Relaxed structures from a DFT study of As on Ga's site near the interface of Al2O3 on In0.5Ga0.5As(110)

They can include metastable forms and reference structures, such as a clean host or a free molecule. Learned potentials proposed many of the starting structures, and made any amorphous part.

A periodic cell (Al60As55Ga29H4In24O90, charge -1, net moment 1 μB), relaxed in r2SCAN:
262
Lattice="11.849 0 0 0 12.4576 0 0.4713 -0.3127 30.4117" pbc="T T T"
As 1.648 4.136 0.11
As 1.635 8.253 0.15
As 7.342 8.255 0.149
As 1.642 0.004 0.285
As 7.827 4.154 0.426
Ga 3.091 6.203 0.454
Ga 9.063 1.904 0.66
Ga 8.893 6.468 0.66
Ga 8.915 10.031 0.679
Ga 2.775 2.119 0.842
Ga 2.743 10.317 0.789
As 7.707 12.291 0.774
H 8.519 12.279 2.054
In 0.225 4.139 2.338
In 0.276 8.234 2.408
In 6.125 4.186 2.49
As 4.426 6.169 2.544
As 10.44 6.212 2.544
In 6.048 8.215 2.451
In 0.177 12.37 2.482
As 10.487 2.039 2.626
As 4.463 2.145 2.6
As 4.406 10.272 2.582
As 10.442 10.254 2.556
In 5.836 12.419 2.69
Ga 8.975 10.289 4.548
As 1.762 -0.034 4.591
As 1.689 4.135 4.561
As 7.658 4.125 4.614
Ga 3.128 6.166 4.633
Ga 9.037 6.21 4.63
As 1.752 8.226 4.583
As 7.596 8.234 4.575
As 7.611 12.403 4.644
Ga 8.997 2.038 4.652
Ga 3.074 2.078 4.676
Ga 3.081 10.316 4.681
As 10.412 10.311 6.499
In 0.12 -0.055 6.646
In 0.114 8.223 6.631
As 4.447 2.027 6.742
As 10.355 2.021 6.715
In 6.044 4.113 6.712
In 11.938 4.111 6.654
As 4.445 6.182 6.709
As 10.341 6.18 6.726
As 4.476 10.279 6.713
In 6.034 12.381 6.744
In 6.13 8.206 6.8
As 1.684 8.277 8.74
As 1.691 -0.047 8.768
Ga 3.05 2.035 8.809
Ga 8.981 2.143 8.803
As 1.677 4.108 8.761
As 7.63 4.188 8.797
Ga 3.048 6.185 8.756
Ga 8.899 6.303 8.79
As 7.814 8.474 8.762
Ga 3.077 10.35 8.754
As 9.66 11.264 8.801
As 7.563 0.143 8.865
In 6.119 8.21 10.709
As 4.435 6.194 10.803
In 11.951 8.252 10.843
As 4.48 10.286 10.784
In 11.975 -0.021 10.894
As 4.415 2.046 10.902
As 10.351 2.052 10.882
In 6.025 4.117 10.87
In 11.955 4.12 10.877
As 10.34 6.186 10.859
In 5.981 -0.043 10.958
As 10.387 10.353 11.045
Ga 3.161 10.332 12.849
As 1.787 -0.054 12.941
Ga 8.967 2.06 12.945
As 1.751 4.119 12.943
Ga 3.097 6.199 12.859
Ga 8.99 6.2 12.944
As 7.562 8.223 12.937
As 1.741 8.278 12.9
Ga 8.848 10.344 12.942
As 7.569 0.011 13.038
Ga 3.112 2.038 13.022
As 7.589 4.136 12.997
In 11.849 -0.106 14.849
As 10.45 2.06 14.947
In 11.939 8.342 14.942
As 10.248 10.303 14.911
As 4.567 10.404 14.879
In 12.036 4.115 15.031
As 4.354 6.174 14.981
As 10.426 6.187 14.991
In 5.982 8.219 15.035
In 5.989 4.107 15.108
As 4.446 2.019 15.17
In 6.221 0.011 15.331
Ga 2.601 6.466 16.695
Ga 3.018 10.332 16.743
As 1.587 -0.08 16.934
Ga 2.792 2.032 17.021
As 7.906 3.874 16.971
Ga 9.017 6.055 16.998
Ga 8.913 10.285 16.961
Ga 9.54 1.832 17.24
As 7.559 8.076 17.172
As 1.379 8.5 17.157
As 1.487 4.262 17.33
As 7.808 0.017 17.468
H 3.981 10.46 17.997
H 7.178 3.981 18.296
O 3.585 6.627 18.332
O 10.334 9.964 18.305
O 10.781 2.782 18.441
O 3.406 1.432 18.907
O 9.976 5.526 18.857
O 10.457 0.443 19.084
O 4.984 4.047 19.14
Al 11.322 4.394 19.058
Al 10.992 11.317 19.218
Al 2.106 0.127 19.291
Al 3.788 5.264 19.398
Al 3.866 7.828 19.584
Al 7.042 8.421 19.616
O 5.164 9.009 19.582
Al 9.744 9.078 19.738
O 8.051 9.85 19.693
O 0.799 11.157 19.744
O 8.766 7.638 19.889
Al 11.16 1.791 19.957
Al 4.028 2.663 19.997
O 6.273 11.54 20.074
O 2.784 4.06 20.241
O 1.107 1.346 20.276
Al 9.008 6.003 20.256
Al 4.858 10.595 20.331
O 3.205 11.271 20.267
O 5.941 2.279 20.42
Al 6.247 3.997 20.395
O 0.735 5.696 20.436
O 2.309 8.353 20.366
O 7.353 5.367 20.544
O 4.524 6.476 20.527
Al 1.897 10.094 20.551
O 10.951 3.585 20.725
O 11.291 8.516 20.682
Al 6.321 0.653 20.757
O 10.071 10.713 20.781
Al 8.11 11.177 20.77
Al 0.802 7.38 20.913
O 8.049 0.502 21.121
O 6.695 7.926 21.394
Al 1.669 4.596 21.501
Al 5.94 6.3 21.611
O 10.678 1.184 21.707
O 3.553 2.125 21.685
Al 1.86 1.766 21.802
O 5.45 4.477 21.923
O 9.839 5.907 21.876
Al 11.184 9.928 21.984
O 5.249 0.392 22.081
O 4.977 10.164 22.108
Al 9.017 1.386 22.238
Al 10.229 4.173 22.241
O 1.193 9.946 22.166
O 7.761 10.46 22.4
O 1.143 3.181 22.533
Al 6.455 9.234 22.55
O 8.753 3.122 22.608
O 2.629 5.418 22.73
O 0.578 7.07 22.728
O 1.424 0.478 22.969
Al 4.829 1.953 23.002
Al 10.635 7.131 23.005
Al 11.476 0.401 23.07
O 5.201 6.574 23.182
O 10.42 8.859 23.189
Al 4.761 11.586 23.24
Al 4.328 5.007 23.347
O 11.04 11.222 23.306
O 8.944 0.415 23.72
O 11.137 4.359 23.733
Al 1.97 9.645 23.727
O 2.898 8.163 23.836
O 6.459 1.946 23.892
Al 1.968 6.601 23.925
Al 7.959 11.363 23.951
Al 7.605 3.281 24.109
O 4.282 3.397 24.058
O 3.211 10.877 24.144
O 4.099 0.714 24.167
O 6.136 8.72 24.186
O 6.261 11.665 24.193
Al 0.477 2.973 24.318
O 11.192 1.534 24.386
Al 4.532 7.631 24.415
Al 2.354 0.543 24.498
O 6.939 4.739 24.647
O 10.13 6.688 24.625
Al 10.717 10.017 24.603
O 3.602 6.009 24.921
O 0.698 9.659 24.917
O 2.072 2.218 24.967
O 8.862 10.249 24.959
Al 9.512 1.256 25.237
Al 6.007 0.644 25.28
O 8.83 2.9 25.349
Al 11.24 5.314 25.273
O 0.91 6.379 25.397
Al 3.699 2.774 25.593
O 12.102 3.822 25.877
Al 6.557 8.5 25.905
O 7.725 0.45 25.965
Al 3.334 11.015 25.986
O 2.059 -0.217 26.053
O 7.526 7 26.067
O 4.825 8.163 26.137
Al 9.277 7.014 26.154
O 5.034 1.797 26.342
Al 6.859 5.298 26.279
O 4.944 11.457 26.31
O 10.775 10.313 26.371
Al 3.784 5.593 26.653
O 2.996 3.972 26.753
O 10.197 5.628 26.765
O 2.528 9.695 26.829
Al 0.659 9.938 26.771
Al 8.987 10.088 26.787
O 10.091 1.399 26.887
O 7.14 9.809 26.93
O 5.381 5.415 27.07
Al 1.187 6.808 27.144
Al 8.994 3.041 27.154
Al 1.328 3.656 27.289
O 9.455 8.357 27.273
O 2.904 6.949 27.435
O 7.745 4.305 27.476
Al 3.74 8.553 27.534
O 12.152 8.266 27.571
Al 7.931 0.335 27.732
Al 5.765 10.729 27.701
O 0.951 1.953 27.825
Al 1.77 0.3 27.852
O 0.742 5.269 27.954
O 0.506 11.437 27.96
O 9.08 11.458 27.974
Al 4.98 1.214 28.091
O 3.416 0.548 28.229
O 6.292 -0.126 28.303
Al 11.093 1.838 28.25
O 8.041 1.988 28.267
O 10.414 3.49 28.314
Al 10.857 5.196 28.359
O 4.743 9.579 28.489
Al 10.67 8.239 28.611
Al 10.729 11.469 28.781
Al 6.962 3.326 28.857
O 5.437 2.58 29.029
O 10.516 6.6 29.346
O 10.706 0.688 29.503
O 10.582 9.8 29.459
H 4.628 5.892 29.712

A periodic cell (Al60As55Ga29H4In24O90, charge -2), relaxed in r2SCAN:
262
Lattice="11.849 0 0 0 12.4576 0 0.4713 -0.3127 30.4117" pbc="T T T"
As 1.646 4.143 0.095
As 7.324 8.245 0.132
As 1.637 8.269 0.137
As 1.639 0.022 0.284
As 7.832 4.154 0.426
Ga 3.087 6.215 0.442
Ga 9.054 1.9 0.67
Ga 8.89 6.471 0.657
Ga 8.895 10.024 0.656
Ga 2.785 2.131 0.83
Ga 2.744 10.333 0.785
As 7.688 12.292 0.757
H 8.505 12.265 2.035
In 0.216 4.143 2.327
In 0.274 8.25 2.403
In 6.039 8.224 2.445
In 6.119 4.192 2.486
As 4.42 6.174 2.53
As 10.438 6.223 2.538
As 10.429 10.263 2.517
In 0.18 12.372 2.491
As 10.483 2.04 2.627
As 4.455 2.157 2.596
As 4.401 10.286 2.581
In 5.832 -0.024 2.691
As 1.675 4.138 4.55
Ga 8.982 10.298 4.518
As 1.739 -0.027 4.614
As 7.606 -0.046 4.641
As 7.648 4.141 4.614
Ga 3.116 6.163 4.618
Ga 9.031 6.225 4.628
As 1.756 8.232 4.571
As 7.589 8.249 4.564
Ga 3.063 2.072 4.679
Ga 8.985 2.05 4.654
Ga 3.07 10.332 4.682
As 10.399 10.319 6.454
In 11.925 4.132 6.647
In 0.104 8.255 6.608
In 11.921 -0.058 6.681
As 4.447 2.037 6.742
As 10.346 2.04 6.713
In 6.036 4.128 6.721
As 4.424 6.19 6.697
As 10.334 6.205 6.723
As 4.473 10.293 6.709
In 6.044 -0.067 6.763
In 6.118 8.208 6.796
As 1.661 8.3 8.738
As 1.692 -0.031 8.763
Ga 3.051 2.054 8.805
Ga 8.977 2.147 8.799
As 1.665 4.124 8.756
As 7.639 4.202 8.793
Ga 3.029 6.207 8.75
Ga 8.878 6.326 8.784
As 7.8 8.502 8.754
Ga 3.074 10.361 8.753
As 9.59 11.148 8.82
As 7.583 0.16 8.87
In 6.11 8.218 10.701
In 11.927 -0.006 10.845
As 4.418 6.206 10.801
As 4.478 10.302 10.786
In 5.984 -0.023 10.939
As 4.411 2.063 10.899
As 10.339 2.08 10.878
In 6.019 4.135 10.854
In 11.943 4.148 10.873
As 10.329 6.215 10.853
In 11.938 8.285 10.858
As 10.392 10.375 11.11
Ga 3.151 10.356 12.846
As 1.769 -0.037 12.904
Ga 8.954 2.076 12.938
As 1.741 4.129 12.942
Ga 3.085 6.205 12.859
Ga 8.985 6.219 12.941
As 7.551 8.238 12.94
As 1.745 8.292 12.905
As 7.56 0.026 13.04
Ga 3.102 2.04 13.016
As 7.578 4.155 12.994
Ga 8.847 10.356 12.972
In 11.849 -0.103 14.824
As 10.446 2.067 14.936
In 11.944 8.363 14.946
As 10.238 10.314 14.944
As 4.563 10.425 14.881
In 12.03 4.125 15.027
As 4.345 6.183 14.983
As 10.428 6.204 14.989
In 5.968 8.233 15.032
In 5.977 4.117 15.104
As 4.438 2.03 15.174
In 6.22 0.029 15.336
Ga 2.594 6.473 16.695
Ga 3.021 10.353 16.749
As 1.568 -0.071 16.939
Ga 2.791 2.031 17.023
As 7.904 3.889 16.964
Ga 9.018 6.068 16.99
Ga 8.904 10.289 16.983
Ga 9.519 1.851 17.213
As 7.546 8.077 17.176
As 1.388 8.514 17.168
As 1.48 4.265 17.335
As 7.805 0.035 17.482
H 3.988 10.493 18.006
H 7.192 3.979 18.301
O 3.584 6.618 18.334
O 10.336 9.947 18.319
O 10.768 2.757 18.439
O 3.411 1.418 18.916
O 9.977 5.511 18.867
Al 11.312 4.368 19.042
O 10.453 0.418 19.115
O 4.984 4.038 19.142
Al 10.999 11.299 19.224
Al 2.111 0.119 19.291
Al 3.781 5.251 19.396
Al 3.868 7.816 19.586
Al 7.045 8.408 19.617
O 5.163 8.998 19.585
Al 9.747 9.064 19.749
O 8.054 9.837 19.701
O 0.806 11.142 19.752
O 8.769 7.626 19.901
Al 11.161 1.773 19.957
Al 4.032 2.651 20.001
O 6.279 11.528 20.077
O 2.787 4.044 20.248
O 1.11 1.334 20.28
Al 9.013 5.99 20.262
Al 4.86 10.586 20.327
O 3.209 11.266 20.279
O 5.946 2.271 20.421
Al 6.25 3.989 20.392
O 2.319 8.346 20.378
O 0.755 5.696 20.454
O 4.521 6.462 20.53
O 7.354 5.359 20.552
Al 1.906 10.086 20.559
O 10.964 3.573 20.722
O 11.296 8.501 20.695
Al 6.328 0.644 20.752
O 10.074 10.695 20.793
Al 8.117 11.167 20.773
Al 0.814 7.375 20.925
O 8.054 0.491 21.127
O 6.693 7.917 21.397
Al 1.674 4.585 21.506
Al 5.941 6.288 21.611
O 10.686 1.18 21.718
O 3.558 2.114 21.692
Al 1.865 1.755 21.804
O 5.451 4.464 21.925
O 9.847 5.893 21.881
Al 11.19 9.916 21.99
O 5.261 0.386 22.081
O 4.981 10.156 22.108
Al 9.023 1.376 22.241
Al 10.243 4.159 22.24
O 1.199 9.935 22.173
O 7.766 10.448 22.402
O 1.15 3.169 22.539
O 8.763 3.113 22.608
Al 6.457 9.226 22.551
O 2.634 5.404 22.739
O 0.586 7.066 22.741
O 1.431 0.467 22.973
Al 4.838 1.944 23.003
Al 10.643 7.121 23.007
Al 11.483 0.391 23.075
O 5.207 6.56 23.186
O 10.426 8.848 23.196
Al 4.768 11.578 23.238
Al 4.333 4.994 23.348
O 11.047 11.211 23.31
O 8.951 0.405 23.722
O 11.145 4.344 23.737
Al 1.979 9.634 23.732
O 2.907 8.152 23.84
O 6.467 1.936 23.893
Al 1.975 6.59 23.931
Al 7.966 11.354 23.951
Al 7.615 3.27 24.108
O 4.291 3.387 24.063
O 3.219 10.867 24.148
O 4.107 0.702 24.166
O 6.14 8.71 24.188
O 6.268 11.655 24.191
Al 0.486 2.96 24.325
O 11.201 1.52 24.394
Al 4.539 7.618 24.419
Al 2.361 0.531 24.502
O 6.952 4.73 24.645
O 10.137 6.673 24.625
Al 10.724 10.007 24.606
O 3.607 5.999 24.925
O 0.705 9.649 24.919
O 2.082 2.206 24.968
O 8.868 10.24 24.959
Al 9.518 1.245 25.24
Al 6.012 0.631 25.282
O 8.839 2.889 25.349
Al 11.248 5.299 25.277
O 0.916 6.368 25.4
Al 3.704 2.765 25.598
O 12.114 3.811 25.883
Al 6.563 8.49 25.907
O 7.731 0.441 25.964
Al 3.343 11.009 25.991
O 2.066 -0.228 26.057
O 7.531 6.989 26.064
O 4.832 8.151 26.141
Al 9.282 6.999 26.152
O 5.042 1.789 26.34
Al 6.866 5.287 26.276
O 4.956 11.451 26.306
O 10.782 10.308 26.37
Al 3.789 5.583 26.657
O 3.001 3.961 26.758
O 10.2 5.613 26.765
O 2.538 9.686 26.829
Al 0.667 9.931 26.772
Al 8.994 10.079 26.786
O 10.096 1.388 26.89
O 7.147 9.8 26.928
O 5.387 5.402 27.065
Al 1.192 6.801 27.146
Al 9.003 3.034 27.154
Al 1.334 3.648 27.306
O 9.462 8.347 27.262
O 2.91 6.939 27.435
O 7.754 4.298 27.474
Al 3.746 8.544 27.54
O 12.157 8.26 27.562
Al 7.941 0.329 27.732
Al 5.775 10.724 27.699
O 0.957 1.939 27.827
Al 1.778 0.286 27.87
O 0.743 5.265 27.955
O 0.514 11.422 27.959
O 9.085 11.45 27.968
Al 4.99 1.208 28.091
O 3.43 0.534 28.219
O 6.301 -0.132 28.3
Al 11.099 1.825 28.255
O 8.045 1.983 28.264
O 10.423 3.48 28.312
Al 10.859 5.188 28.363
O 4.753 9.575 28.484
Al 10.676 8.232 28.602
Al 10.736 11.46 28.778
Al 6.971 3.322 28.86
O 5.444 2.579 29.021
O 10.521 6.599 29.337
O 10.581 9.79 29.442
O 10.712 0.671 29.499
H 4.618 5.899 29.692

A periodic cell (Al60As55Ga29H4In24O90, charge +2), relaxed in HSE06:
262
Lattice="11.849 0 0 0 12.4576 0 0.4713 -0.3127 30.4117" pbc="T T T"
As 1.669 4.13 0.15
As 1.634 8.214 0.195
As 7.372 8.259 0.184
As 1.645 12.429 0.309
As 7.82 4.13 0.417
Ga 3.112 6.184 0.489
Ga 9.09 1.904 0.612
Ga 8.909 6.443 0.637
Ga 8.96 10.02 0.725
Ga 2.779 2.093 0.85
Ga 2.74 10.287 0.804
As 7.78 12.273 0.839
H 8.604 12.301 2.112
In 0.258 4.122 2.352
In 0.292 8.201 2.432
In 6.069 8.202 2.448
In 6.138 4.155 2.477
As 10.464 6.184 2.542
In 0.191 12.356 2.482
As 10.518 2.028 2.606
As 4.483 2.107 2.619
As 4.463 6.155 2.587
As 4.427 10.247 2.599
As 10.484 10.234 2.662
In 5.856 12.387 2.657
Ga 9.04 2.018 4.608
As 1.738 4.106 4.577
As 7.69 4.093 4.6
Ga 9.072 6.161 4.601
As 1.757 8.213 4.619
As 7.658 8.214 4.567
Ga 8.957 10.306 4.616
As 1.741 12.383 4.622
As 7.621 12.406 4.644
Ga 3.106 2.037 4.689
Ga 3.165 6.149 4.664
Ga 3.087 10.3 4.668
In 6.068 8.247 6.628
In 0.187 -0.006 6.717
As 10.405 2.019 6.694
In 0.178 4.084 6.665
In 6.117 4.079 6.69
As 4.517 6.145 6.742
As 10.405 6.143 6.698
In 0.172 8.179 6.691
As 4.479 10.309 6.711
As 10.413 10.322 6.703
In 6.064 12.376 6.721
As 4.501 2.017 6.761
As 1.766 -0.06 8.785
As 7.677 -0.066 8.841
Ga 3.123 2.031 8.823
Ga 9.136 2.05 8.808
As 1.734 4.086 8.779
As 7.673 4.074 8.804
Ga 3.122 6.147 8.774
Ga 9.125 6.116 8.805
As 1.755 8.231 8.758
As 7.672 8.232 8.774
Ga 3.112 10.31 8.76
As 9.048 10.318 8.775
As 4.507 6.146 10.807
In 0.179 8.193 10.835
As 4.484 10.306 10.797
As 10.391 10.32 10.845
In 0.185 -0.008 10.857
As 4.48 2.014 10.897
As 10.403 2.026 10.919
In 0.189 4.075 10.9
In 6.095 4.072 10.907
As 10.415 6.142 10.906
In 6.058 8.242 10.911
In 6.037 -0.075 10.975
As 1.764 -0.103 12.939
Ga 3.146 6.166 12.876
As 1.766 8.248 12.903
Ga 3.166 10.31 12.879
Ga 8.86 10.342 12.89
As 7.599 -0.007 13.036
Ga 3.144 1.989 13.026
Ga 9.009 2.03 13.009
As 1.798 4.081 12.958
As 7.625 4.096 13.017
Ga 9.024 6.144 12.986
As 7.628 8.201 12.974
As 10.298 10.283 14.831
In 11.868 -0.112 14.898
In 11.948 8.298 14.935
As 4.595 10.38 14.871
As 10.474 2.042 15.002
As 4.4 6.156 14.986
As 10.445 6.152 15.009
In 6.026 4.08 15.138
In 12.064 4.091 15.051
In 6.01 8.206 15.075
As 4.466 2 15.159
In 6.22 -0.006 15.334
Ga 2.619 6.448 16.699
Ga 3.025 10.297 16.73
As 1.649 -0.089 16.91
Ga 8.925 10.26 16.922
Ga 2.806 2.049 17.037
As 7.924 3.825 16.983
Ga 9.016 6.016 17.035
As 1.378 8.483 17.125
As 7.587 8.072 17.175
As 1.499 4.263 17.325
As 7.818 -0.03 17.427
Ga 9.622 1.743 17.351
H 3.989 10.39 17.98
H 7.103 3.993 18.242
O 3.582 6.643 18.335
O 10.32 9.997 18.283
O 10.817 2.833 18.464
O 3.385 1.463 18.896
O 9.954 5.548 18.857
O 10.475 0.501 19
O 4.973 4.067 19.145
Al 11.326 4.451 19.119
Al 10.965 11.351 19.21
Al 2.091 0.141 19.292
Al 3.793 5.292 19.417
Al 3.85 7.855 19.583
Al 7.025 8.451 19.629
O 5.154 9.031 19.581
Al 9.724 9.11 19.723
O 8.035 9.879 19.685
O 0.778 11.188 19.718
O 8.746 7.666 19.863
Al 11.164 1.831 19.97
Al 4.009 2.69 19.999
O 6.25 11.573 20.071
O 2.763 4.095 20.231
O 3.183 11.272 20.233
O 1.096 1.363 20.273
Al 8.978 6.035 20.258
O 2.272 8.366 20.331
Al 4.842 10.616 20.341
O 5.92 2.299 20.419
Al 6.226 4.016 20.412
O 0.685 5.699 20.403
O 7.331 5.386 20.535
O 4.511 6.511 20.528
Al 1.863 10.107 20.527
O 10.918 3.608 20.746
O 11.266 8.545 20.66
Al 6.296 0.677 20.775
O 10.059 10.749 20.756
Al 8.07 11.198 20.774
Al 0.764 7.395 20.894
O 8.028 0.525 21.109
O 6.685 7.95 21.395
Al 1.644 4.62 21.495
Al 5.922 6.325 21.612
O 10.649 1.185 21.676
O 3.531 2.149 21.676
Al 1.843 1.79 21.801
O 5.428 4.508 21.921
O 9.807 5.936 21.871
Al 11.162 9.951 21.974
O 5.215 0.411 22.083
O 1.17 9.964 22.145
O 4.959 10.186 22.108
Al 8.995 1.407 22.233
Al 10.186 4.203 22.249
O 7.737 10.486 22.402
O 1.122 3.206 22.519
O 8.725 3.138 22.611
Al 6.436 9.256 22.554
O 2.604 5.445 22.716
O 0.55 7.077 22.7
O 1.396 0.507 22.963
Al 4.799 1.971 23.002
Al 10.613 7.153 23.003
Al 11.449 0.422 23.054
O 5.176 6.595 23.176
O 10.409 8.882 23.181
Al 4.737 11.604 23.244
Al 4.302 5.032 23.34
O 11.021 11.242 23.294
O 8.922 0.436 23.711
O 11.115 4.391 23.719
Al 1.941 9.667 23.712
O 2.867 8.185 23.826
O 6.426 1.964 23.892
Al 1.945 6.623 23.912
O 4.255 3.418 24.045
Al 7.934 11.389 23.96
Al 7.574 3.295 24.116
O 3.183 10.899 24.13
O 4.069 0.737 24.165
O 6.115 8.733 24.182
O 6.233 11.685 24.195
Al 0.446 2.998 24.294
O 11.159 1.564 24.357
Al 4.503 7.653 24.4
Al 2.327 0.571 24.486
O 10.107 6.713 24.622
Al 10.699 10.043 24.599
O 6.909 4.747 24.661
O 3.575 6.031 24.907
O 0.676 9.691 24.911
O 2.04 2.242 24.964
O 8.852 10.279 24.959
Al 9.49 1.282 25.221
Al 5.981 0.669 25.271
Al 11.215 5.341 25.258
O 8.799 2.913 25.351
O 0.887 6.4 25.386
Al 3.677 2.79 25.577
O 12.067 3.843 25.851
Al 6.534 8.501 25.896
O 2.039 -0.195 26.038
O 7.697 0.462 25.954
Al 3.304 11.027 25.965
O 7.506 7.007 26.073
O 4.801 8.174 26.12
Al 9.254 7.03 26.151
O 4.993 1.8 26.344
Al 6.829 5.307 26.288
O 4.905 11.466 26.314
O 10.757 10.315 26.38
Al 3.765 5.617 26.636
O 2.978 3.992 26.734
O 10.18 5.65 26.755
O 2.502 9.713 26.819
Al 0.64 9.947 26.764
Al 8.963 10.095 26.782
O 10.07 1.408 26.871
O 7.116 9.812 26.919
O 5.353 5.438 27.079
Al 1.167 6.816 27.131
Al 8.96 3.041 27.151
Al 1.307 3.67 27.23
O 9.432 8.367 27.284
O 2.882 6.966 27.434
O 7.704 4.293 27.485
Al 3.72 8.568 27.504
O 12.14 8.274 27.584
Al 7.897 0.331 27.715
Al 5.735 10.725 27.686
Al 1.744 0.329 27.798
O 0.93 1.983 27.815
O 0.73 5.266 27.943
O 0.487 11.468 27.957
O 9.055 11.461 27.979
Al 4.94 1.197 28.082
Al 11.071 1.857 28.222
O 6.264 -0.135 28.298
O 3.366 0.556 28.267
O 8.026 1.976 28.272
O 10.382 3.502 28.308
Al 10.844 5.202 28.331
O 4.717 9.574 28.483
Al 10.652 8.249 28.607
Al 6.929 3.3 28.844
Al 10.708 11.478 28.762
O 5.416 2.545 29.043
O 10.501 6.595 29.345
O 10.684 0.713 29.492
O 10.575 9.809 29.489
H 4.679 5.892 29.775
